Calculated properties

At the DD-PBE0 on HSE06 geometries level, the copper–nitrogen complex (Cu_Zn–N_O) in ZnO (zinc(II) oxide) (charge +2, spin 1, about Cs symmetry, nucleus: Zn with 4 O at 1.92 to 2.11 Å, 2.72 Å from the atom with the most spin, mean of 2 alike) shows a ⁶⁷Zn quadrupolar coupling constant CQ of 32.2 MHz and an atomic spin population (Voronoi partitioning) of 0.010 electrons.